Simulation summary

At the HSE06-D3(BJ) on r2SCAN+rVV10 geometries level, a bilayer of GaSe-type GaInSe2 (Se-In-Ga-Se from the bottom) on ZrSe2 sliding from AbC AccA to AbC BaaB stacking (sites lettered from the bottom, anions in capitals, strained to a common lattice) (remark: not checked against measurements) shows a change in the electrostatic potential discontinuity, top-side minus bottom-side vacuum of -53.9 mV and a half the magnitude of the change in 2D out-of-plane polarization on switching of 0.239 pC/m.

At the r2SCAN with HSE06 band edges level, a bromine atom occupying an oxygen lattice site in YAG (Y<sub>3</sub>Al<sub>5</sub>O<sub>12</sub>) (space group Ia-3d, cubic) (remark: such peaks were too low in GaN; this method missed its lab check on levels) shows an emission maximum assuming radiative electron capture by a center of charge +2 of 3.98 eV.

At the DFT-r2SCAN level, hexagonal SiC (4H, P6₃mc) containing 7.6×10²⁰ In atoms/cm³ in place of 1.56% of the Si atoms (neutral dopant in a periodic supercell, hexagonal site with 4 C neighbors, undoped r2SCAN lattice parameters, 3m site symmetry, without SOC) (remark: not checked against measurements; another form is close in energy, and other methods may prefer it; its carriers are neither clearly free nor bound) shows a total magnetic moment per dopant of 0.23 μ_B, an In local moment of 0.01 μ_B and a magnetic moment on the atoms neighboring In of 0.06 μ_B.

At the DFT-PBEsol level, the band of the antisymmetric Ti-Cl stretch of Cl bonded to Rh and Ti (one mode per cell) at the reacting site after the step TiCl4 → TiCl3* + Cl* on clean Rh(111) surface (1.0 nm² supercell) (remark: not checked against measurements; the product may have lower forms) shows an IR intensity per cell from the dynamic dipole normal to the surface of 0.1 km/mol.

According to DFT-r2SCAN, an O atom (bonded to 1 In and 2 Ga at 1.81 to 2.22 Å) in In-Ga-O in the amorphous phase (In:Ga at. ratio 1:5) (quenched structure 3, no defects) (remark: such values missed their lab check; a learned potential made the glass) has a C_Q(¹⁷O) of -1.61 MHz and an asymmetry η<sub>Q</sub> of the quadrupole coupling tensor of 0.58.

According to PBEsol on rescaled r2SCAN geometries, a single Ar atom inserted into amorphous Ru<sub>50</sub>Ta<sub>50</sub> (not ZPE-corrected, mean across cells) (remark: not checked against measurements; the chain of hops may not join up in DFT; for H in metallic glasses such barriers are mostly above the measured ones; a learned potential made the glass) has an activation energy of permeation per atom, from Ar gas of 8.59 eV.

According to PBEsol on HSE06 geometries, an indium-vacancy complex in diamond-cubic Ge (space group Fd-3m, cubic) (at the measured lattice, charge 0, spin 1/2, about C2h symmetry, nucleus: Ge with 4 Ge at 2.45 to 2.48 Å, 4.16 Å from the atom with the most spin, mean of 2 alike) (remark: probably depends on the cell's size; sensitive to the k-mesh) has a N↑ − N↓ in the atom's Voronoi cell of 0.013 electrons.

According to DFT-PBEsol, polar orthorhombic Hf<sub>0.5</sub>Zr<sub>0.5</sub>O<sub>2</sub> (space group 29) with cation-site Sr at 3.12% and compensating O vacancies on 1.56% of the O sublattice ((001) layer under equibiaxial strain of -3%, one Zr<sub>16</sub>Hf<sub>15</sub>SrO<sub>63</sub> special quasi-random cell, domain-wall-free switching with interchange of spacer and polar sublayers) (remark: not checked against measurements) has a polarisation switching barrier of 63.6 meV per formula unit, a total energy change on polarization reversal with the dopant configuration frozen of 29.2 meV per formula unit and a half the switched polarization along c of 58.4 μC/cm².

According to RPBE + harmonic transition-state theory on rescaled rev-vdW-DF2 geometries and vibrations, diffusion of subsurface H toward the Al-terminated NiAl(100) surface (H overlayer of 10.6 nm⁻² (7/cell), least-bound adatom moving from its lowest-energy site at 2.15–4.3 Å depth to its lowest-energy site at ≤ 2.15 Å, the rest remaining on the surface, no tunnelling correction) (remark: not checked against measurements) has a log₁₀ rate constant (s⁻¹) at 200 °C of 7.4, a log₁₀ rate constant (s⁻¹) at 300 °C of 8.4 and a log₁₀ rate constant (s⁻¹) at 400 °C of 9.1.

At the r2SCAN+rVV10 level, the XeF<sub>2</sub> adsorption complex on clean Pd(111) (0.95 intact molecules per nm²) (remark: at best metastable, as a reacted form is lower in r2SCAN+rVV10) shows an energy cost of deforming the surface to its adsorbed geometry of 0.01 eV, an energy cost of distorting the adsorbate from its free geometry to its adsorbed geometry of 0.32 eV, an interaction energy (E<sub>int</sub>) of the distorted fragments, adsorbate and surface of -0.85 eV, a nonlocal correlation contribution to the adsorption energy (dispersion) of -0.17 eV, an adsorption ΔZPE of -0.02 eV and a highest harmonic wavenumber of the adsorbate of 462 1/cm.

At the DFT-PBEsol level, the band of the wag of H bonded to Mo and Si (the higher in wavenumber of 2 such; one mode per cell) at the reacting site before the step SiH2Cl* → SiH2* + Cl* (earlier: SiH2Cl2 dissociates at its bond to Cl) on clean Mo(110) surface (1.1 nm² supercell) (remark: such values missed their lab check in r2SCAN+rVV10) shows a harmonic frequency of 515 1/cm.

At the DFT-r2SCAN level, Ti substituting for Si at the Σ5 (310)[001] symmetric tilt grain boundary in fluorite CoSi2 (one solute atom per 0.89 nm²) (remark: not checked against measurements; the host has moments that may be an artifact; the fracture surfaces are metastable) shows a Rice-Wang ΔW<sub>sep</sub> per solute, most favorable free-surface site on either side of the fracture (< 0 embrittling) of 0.08 eV, a W<sub>sep</sub>(segregated) − W<sub>sep</sub>(clean), solute at the lowest-energy site on either fracture surface of 0.01 J/m^2 and a surface binding energy of the solute with respect to a substitutional site in bulk CoSi<sub>2</sub>, most stable site on either fracture surface, negative for binding of -1.31 eV.

At the LAK on r2SCAN geometries level, a Zn atom (bonded to 4 O; 3.00 Å from the defect) at an O vacancy holding two H (charge 0; as two H on metals; the missing O was bonded to 3 In and 1 Zn; nearest metals In at 1.7 Å, Zn at 2.3 Å, In at 2.4 Å, In at 2.7 Å and In at 3.6 Å) in In-Zn-O in the amorphous phase (In:Zn at. ratio 1:3) (remark: such values missed their lab check; a learned potential made the glass) shows an electric quadrupole interaction constant C_Q(⁶⁷Zn) of 21.4 MHz.

According to ωB97X-D3(BJ), the pre-reaction complex of the gas-phase ligand exchange Rh(CH<sub>2</sub>CHCH<sub>2</sub>)(CO)<sub>2</sub> + In(CH<sub>3</sub>)<sub>3</sub> → Rh(CH<sub>3</sub>)(CO)<sub>2</sub> + In(CH<sub>2</sub>CHCH<sub>2</sub>)(CH<sub>3</sub>)<sub>2</sub> (2S+1 = 1) has a ΔS(298 K, 1 bar) relative to separated reactants of -193.1 J/(mol K), a Rh···In separation in the additional bonding contact between the reactants of 2.84 Å, a Mayer bond order of the additional Rh–In bond between the two reactants of 0.12 and a Hirshfeld fragment charge (first reactant) of 0.26 e.

According to DFT-r2SCAN, an O atom (bonded to 1 Ga and 3 Zn; 2.93 Å from the defect) at an O vacancy holding two H (charge +2; as one H on metal and a hydroxyl; the missing O was bonded to 4 Zn; nearest metals Zn at 1.9 Å, Zn at 1.9 Å, Zn at 2.3 Å, Zn at 2.9 Å and Zn at 3.1 Å) in Ga-Zn-O in the amorphous phase (Ga:Zn at. ratio 1:5) (remark: such values missed their lab check; a learned potential made the glass) has a C_Q(¹⁷O) of 2.71 MHz and an asymmetry η<sub>Q</sub> of the quadrupole coupling tensor of 0.83.

According to HSE06 + one-dimensional multiphonon theory, a defect pair of a vacancy on the carbon sublattice and a fluorine atom occupying a carbon lattice site in 4H-SiC (C(k) and C(k) sites, total magnetization 0 μ_B (q = +3) and 1 μ_B (q = +2), metastable structure at q = +3) (remark: the repulsion is overstated; such values missed their lab check badly, and real capture can be far faster) has a hole trapping cross-section at 300 K, direct multiphonon mechanism, trap charge +2 before capture of 1.2e-20 cm², a hole trapping cross-section at 150 K, direct multiphonon mechanism, trap charge +2 before capture of 3.6e-22 cm², a hole trapping cross-section at 450 K, direct multiphonon mechanism, trap charge +2 before capture of 7.5e-20 cm², a nonradiative hole capture coefficient at 300 K, direct multiphonon emission, for a centre initially in charge state +2 of 1.1e-13 cm³/s and a thermal activation energy of σ<sub>p</sub> near 300 K, hole capture by the defect in charge state +2 of 0.12 eV.

At the DFT-r2SCAN level, an In atom (bonded to 6 O; 3.32 Å from the defect) at interstitial H (charge -1; as H on metal; nearest metals Zn at 2.0 Å, In at 2.0 Å, Zn at 2.0 Å, Zn at 2.3 Å and Zn at 3.1 Å) in In-Zn-O in the amorphous phase (In:Zn at. ratio 2:1) (remark: not checked against measurements; a learned potential made the glass; it may ionize in a larger cell; usually not the lowest form at this charge; without the cell's charged background, about 0.2 eV higher per unit of positive charge; with the core hole its sign may differ) shows an In 1s XPS binding energy shift (initial-state approximation) referenced to the mean of all In sites in the defect-free film of -0.29 eV and an In 1s binding energy shift in the initial-state approximation, relative to the same atom without the defect of 0.06 eV.

According to ωB97M-V//r2SCAN+rVV10, the etch step *ZrF + HF(g) → *ZrF-F + H (on 1 O), where F is shared with Zr (HF splitting its H-F bond; once the site has reacted with 1 HF) on bare monoclinic ZrO2(-111) (1.33 nm² cell) (remark: not checked against measurements) has a ΔE<sub>ads</sub> before reaction (negative if bound) of -1.18 eV and a ΔE from the separated reactants to the product of -1.51 eV.

At the transition-state theory on RPBE//r2SCAN+rVV10 level, the reaction MeOH → OMe* + H* (dissociative adsorption) on clean TiN(100) (surface cell area 1.16 nm²) (remark: r2SCAN+rVV10 missed its lab check on barriers; its electronic state is in doubt) shows a log₁₀ of the rate of crossing the barrier from the gas, per free site, in s⁻¹, at p = 1 Torr and T = 300 °C of -1.0 and a log₁₀ of the rate of crossing the barrier from the gas, per free site, in s⁻¹, at p = 1 Torr and T = 400 °C of -0.6.

At the HSE06 ΔSCF on r2SCAN geometries level, an O atom (neighbours In at 2.08 Å (which has 4 O), In at 2.09 Å (5 O), In at 2.13 Å (3 O); 2.43 Å from the defect) at an O vacancy (charge 0; the missing O was bonded to 2 In and 1 Ga; nearest metals In at 1.5 Å, Ga at 1.7 Å, Zn at 2.5 Å, In at 2.7 Å and Ga at 3.0 Å) in amorphous InGaZnO4 of low density (4.75 g/cm³) (remark: not checked against measurements; a learned potential made the glass; includes a lasting rearrangement of the glass) shows an O 1s binding energy relative to the average for oxygen in the defect-free film of -0.13 eV.

At the optB86b-vdW on r2SCAN geometries level, Zr migration by the vacancy mechanism in Ti2CN (space group I41/amd) (an ordered alloy, on Ti's site, paired with a vacancy of Ti) (remark: not checked against measurements) shows a vacancy–solute binding energy, positive for attraction of 0.14 eV.

At the RPBE on r2SCAN+rVV10 geometries level, (0001)-oriented wurtzite-type AlN between Ru(0001) electrodes at zero bias (8 cation planes thick, hcp Ru strained to fit the film, abrupt single-domain model, with 2/3 N added for each outermost cation at its top interface) (remark: not checked against measurements) shows a difference in average electron barrier height of the two interfaces (polarization up minus down) of 0.54 eV and an areal energy difference ΔE/A (polarised up minus polarised down) of -1.36 J/m^2.

At the DFT-r2SCAN level, V impurity in TiC (space group Fm-3m, cubic) (chemical potentials bounded by the elemental phases or spontaneous vacancy formation, competing compounds not considered) (remark: not checked against measurements) shows a Q<sub>int</sub> (equilibrium, Ti-rich, from the most stable site) of 8.14 eV and a Q<sub>int</sub> (equilibrium, C-rich, from the most stable site) of 8.94 eV.

According to DFT-HSE06, a defect pair of an interstitial hydrogen atom and an interstitial hydrogen atom in alpha-quartz GeO<sub>2</sub> (space group P3<sub>1</sub>21, trigonal) (charge +1, spin 1/2, about C1 symmetry, nucleus: O with 2 Ge at 1.73 to 1.74 Å, 1.74 Å from the atom with the most spin) (remark: this charge is never the stable one) has a site-projected net spin of p character (PAW sphere) of 0.031 electrons.